DFT results

SiH4* → SiH3* + H* step on Ni-terminated δ-Ni2Si(100), indexed with b < a < c, at an Cl precoverage of 5.7 nm⁻², lateral cell area: 1.05 nm² by r²SCAN+rVV10//rev-vdW-DF2 (remark: not checked against measurements) -> reaction energy relative to isolated adsorbed species, without coadsorbate interactions -0.20 eV
hexafluorobutadiene adsorbed on Si0.5Ge0.5(100)-(2×1), with one Cl on each dimer atom, 0.82 intact molecules per nm² by r²SCAN+rVV10 (remark: one random arrangement of the alloy) -> Bader net charge on the adsorbed molecule or its fragments -0.02 e, shift in the local vacuum level above the surface upon adsorption 0.08 eV
near-interfacial V_Ge center in a GeO2-on-Ge(001) stack, site with 1 Ge and 3 O neighbors in amorphous GeO2, 0.1 Å away from interface 2 by TASK (remark: one site in one model; one charge is only metastable; includes a wider rearrangement of the stack; the carrier is trapped on other atoms nearby; not converged with the cell's size; the same calculation in HSE06 missed its lab check) -> E(+2/+1) − E_V, with E_V of Ge -0.64 eV, E(+1/0) − E_V, with E_V of Ge -1.60 eV
pristine (10-10) face of GaN, ordered monolayer of the phosphonic acid C7H9O3P (R-PO(OH)2 → RPO3H* + H*, R = benzyl, H* on a surface anion), 4.06 molecules/nm², 2 per cell by BEEF-vdW on rev-vdW-DF2 geometries (remark: this kind of calculation missed its lab check; such changes were mostly too negative; protons moved, so the layer isn't quite the equation's product) -> surface-dipole contribution to the work function change on coating (vacuum-level step, no band bending) 0.79 eV
Si3H8(ads) → SiH3SiH2SiH2(ads) + H(ads) on Si-terminated tetragonal WSi2(112), CH3-precovered at 4.8 nm⁻², lateral cell area: 1.24 nm² by harmonic transition-state theory on RPBE//rev-vdW-DF2 (remark: the reactant is unbound in this method, so this means little) -> log10 k_fwd (s⁻¹) at 200 °C -2.6, log10 k_fwd (s⁻¹) at 300 °C -0.1, log10 k_fwd (s⁻¹) at 400 °C 1.6
monoclinic HfO2(-111) hydroxylated with 2.3 nm⁻² terminal and 2.3 nm⁻² bridging OH, then with 3.1 nm⁻² of the OH exchanged for Cl, one impact of a neutral 25 eV Ar atom, at normal incidence, lateral offsets 0.33 Å from Hf (1.4 Å down from the top) and 1.66 Å from O (0.9 Å down from the top), surface at 0 K, at F_max on the projectile by RPBE on r²SCAN geometries (remark: not checked against measurements; one trajectory, not a mean) -> system potential energy measured from that of the unperturbed target and the free projectile 21.39 eV
clean C54-TiSi2(001), N atom (in C6H18N3Ti; bonded to 2 C and Ti) of reacted TiCp(NMe2)3 (split into C6H18N3Ti (on Si and Ti) and C5H5 (on Ti)), θ = 0.64 nm⁻² by r²SCAN+rVV10 (remark: the thin slab distorts; the surface is metastable, as it has a lower form; other products may be lower) -> N–C bond length 1.45 angstrom, N–Ti bond length 1.98 angstrom, height above the topmost non-hydrogen atom of the adsorbate-free surface 4.1 angstrom
H atom adsorbed on Ir(211) precovered with 1.6 methylcyclopentadienyl (MeCp) groups per nm², lateral cell area: 1.82 nm² by optB88-vdW//rev-vdW-DF2 (remark: the same calculation in rev-vdW-DF2 missed its lab check on clean surfaces; the clean surface's cell may differ in width) -> change in E_ads with respect to the pristine surface (positive = less strongly bound) 0.01 eV
monoclinic ZrO2, vanadium on the Zr site, charge 0, spin 1/2, about C1 symmetry, nucleus: Zr with 7 O at 2.07 to 2.28 Å, 3.31 Å from the atom with the most spin by DFT-HSE06 (remark: not checked against measurements) -> ⁹¹Zr quadrupole coupling constant C_Q -29.5 MHz, quadrupolar asymmetry parameter η_Q 0.13
H interstitial in amorphous In-Ti-O (In:Ti = 5:1), In–H–In bridge in charge state -1, bonds of 1.80 and 2.08 Å, min. H···O separation 2.67 Å by DFT-r2SCAN (remark: a learned potential made the glass; this method's wavenumbers just missed their lab check) -> maximum harmonic vibrational wavenumber of H 1542 cm^-1, H Bader charge -0.41 e
α-cristobalite SiO2(101) with 4.9 single silanols per nm², reaction O-SnBr3* + NH3 → O-SnBr2(NH2)* + HBr (co-reactant's ligand exchange; following O-H* + SnBr4 → O-SnBr3* + HBr; the grafted Sn is bonded to one O of the surface), 1.63 nm² cell by r²SCAN+rVV10 -> TS bond length of the new Sn-N bond 2.05 angstrom, TS bond length of the new H-O bond 1.04 angstrom, TS bond length of the new H-Br bond 1.61 angstrom, TS bond length of the scissile N-H bond 1.57 angstrom, TS bond length of the scissile O-H bond 1.33 angstrom, TS bond length of the scissile Sn-Br bond 4.29 angstrom
amorphous Ga-Zn oxide (Ga:Zn = 2:1), Ga atom (bonded to 4 O; 3.98 Å from the defect) at an O vacancy holding one H (charge +1; as H on metal; the missing O was bonded to 2 Ga and 2 Zn; nearest metals Ga at 2.2 Å, Zn at 2.4 Å, Ga at 2.4 Å, Zn at 2.6 Å and Ga at 3.5 Å) by DFT-r2SCAN (remark: such values missed their lab check; a learned potential made the glass; the sign means little, as η is near 1) -> gallium-71 quadrupolar coupling C_Q 18.0 MHz, η_Q 0.93
GaF3(01-12), fivefold site, reaction Ga(OiPr)3* → Ga vacancy + Ga(OiPr)3(g) at a top Ga atom (originally bonded to 5 F), A = 2.01 nm² per surface cell by RPBE//r²SCAN+rVV10 (remark: not checked against measurements; a state is an ion pair, not a neutral adsorbed molecule; a state may be metastable) -> etch product desorption energy 0.94 eV
NbSi2 (space group P6_222), Sb diffusion via vacancies, occupying the Si lattice site, associated with a missing Si atom by optB86b-vdW on r²SCAN geometries (remark: the same calculation in r2SCAN missed its lab check) -> activation energy of diffusion at a fixed vacancy concentration 0.47 eV
a-In-Ga-O (cation ratio In:Ga = 1:2), O atom (of a hydroxyl; neighbours Ga at 1.92 Å (which has 4 O), In at 2.13 Å (6 O); H at 0.976 Å; 0.98 Å from the defect) at interstitial H (charge +1; as a hydroxyl; nearest metals Ga at 2.5 Å, In at 2.6 Å, Ga at 2.7 Å, Ga at 2.8 Å and In at 3.2 Å), convolved with a 1 eV broadening function, energies calibrated on the observed peak of ZnO by r²SCAN with half a core hole (remark: such values missed their lab check; a learned potential made the glass) -> O K-edge absorption threshold (taken at a cross-section of 0.25 Mb) 533.55 eV, centroid energy of the O K-edge absorption spectrum between 528 and 548 eV 540.27 eV, position of the 1st of 3 absorption peaks at the O K edge 534.7 eV, energy of the 2nd of 3 peaks in the O K-edge XANES 539.2 eV, energy of the 3rd of 3 peaks in the O K-edge XAS spectrum 544.3 eV
H2O(ads) → OH(ads) + H(ads) on Al/Cu-terminated θ-CuAl2(101) by rev-vdW-DF2 (remark: not checked against measurements) -> reaction energy relative to isolated adsorbed species, without coadsorbate interactions -0.88 eV